First-principles data

When the Ti interstitial (Ti_i) in Zn4SeS3 (space group #215) (an ordered alloy) is calculated with DD-RSH-CAM, the d_min(Ti–S), q = +3 is 2.57 angstrom, the d_min(Ti–S), q = +2 is 2.62 angstrom and the d_min(Ti–Zn), q = +1 is 2.64 angstrom.
We ran r2SCAN on calcium interstitial at the 90° Shockley partial in Si (space group #227) (Burgers vector 1/6⟨112⟩, line along ⟨110⟩, glide plane (111), core structure: glide set, with the single-period reconstruction, one defect per 15.4 Å of line) (remark: this method missed its lab check; the clean core has a lower form, which was corrected for) and found that its defect–dislocation interaction energy at defect charge q = +2, with attraction counted as positive is 2.10 eV and its defect–dislocation interaction energy at defect charge q = +1, with attraction counted as positive is 2.19 eV.
We ran r²SCAN on HSE06 geometries on S on O's site next to a vacancy of O in alpha-quartz SiO2 (space group P3221) (charge +1, spin 1/2, about C1 symmetry, nucleus: Si with 4 O at 1.58 to 1.81 Å, part of the defect, 4.5 Å from the atom with the most spin) (remark: this charge is never the stable one) and found that its Voronoi atomic spin population ρ is 0.001 electrons.
We ran HSE06 on the Cu-La pair (Cu_i–La_Hf) in monoclinic HfO2 (net spin 0 μB at charge 0 and 1 μB at charge -1, in a metastable form at charge 0) (remark: one charge is never the lowest (negative U); the host also self-traps holes; such values missed their lab check) and found that its photoluminescence linewidth at 0 K for recombination of a valence-band hole with the defect in charge state -1 is 0.55 eV.